First-principles data

We ran harmonic transition-state theory on RPBE//rev-vdW-DF2 on the reaction Ni(CH2CHCH2)(Cp)* → Ni(cyclo[CCHCHCHCH])(CH2CHCH2)* + H* on Ni-terminated δ-Ni2Si(100) (axes b < a < c) precovered with 1.9 CH2CHCH2 per nm² (1.05 nm² cell) (remark: the layer rearranges into a higher form than its reference, and a lower one may exist; an adsorbate's ring lies on the surface, and has nearly left its metal; the barrier may be too high, as the path starts above the reactants' lowest state; may be too fast, as any rise to the separated fragments isn't counted; the reactant is unbound in this method, so this means little) and found that its log10 of the forward rate constant in s⁻¹ (200 °C) is 5.5, its log10 of the forward rate constant in s⁻¹ (300 °C) is 7.0 and its log10 of the forward rate constant in s⁻¹ (400 °C) is 8.0.
We ran harmonic transition-state theory on optB88-vdW//rev-vdW-DF2 on the reaction RuCp2* → Ru(Cp)* + (Cp)* on Ru(10-15) precovered with 8.9 O per nm² (1.69 nm² cell) (remark: the same calculation in rev-vdW-DF2 missed its lab check on clean surfaces' barriers; the layer rearranges into a higher form than its reference, and a lower one may exist; an adsorbate's ring lies on the surface, and has nearly left its metal; the layer has a lower arrangement that the search missed; the search may have missed a lower arrangement of the layer; may be too fast, as any rise to the separated fragments isn't counted) and found that its log10 of the forward rate constant in s⁻¹ (200 °C) is 9.9, its log10 of the forward rate constant in s⁻¹ (300 °C) is 10.6 and its log10 of the forward rate constant in s⁻¹ (400 °C) is 11.1.